First-principles data

formula; symmetry; case; functional; result
AlHf₇Ge₁₅O₄₄(AsO₄); P1, No. 1; -; r²SCAN; "density 5.39 g/cm³; energy above competing phases 77 meV/atom; cohesive energy 5.75 eV/atom"
Ba₂V₃O₈; Pba2, No. 32; -; r2SCAN+U; "shear modulus 33 GPa; Young's modulus 84 GPa"
LaBiW2O9; P21/c; no spin; r²SCAN; formation energy -2.5 eV per atom
LiAlSnTa₂WO₁₂; P4̄2₁m, No. 113; -; r²SCAN; volume 11 Å³ per atom
Ge2P2Se6; R-3; -; HSE06; theoretical least direct gap 1.65 eV
Sc3Ti2Si3; P63/mcm; -; r²SCAN; formation energy -0.8 eV per atom
AcCo2Al9; P6/mmm; (21-30) surface, no spin; r²SCAN; surface energy 1.5 J/m²
Cu2ReCl6; Pnn2; -; r2SCAN+rVV10; formation energy -0.8 eV per atom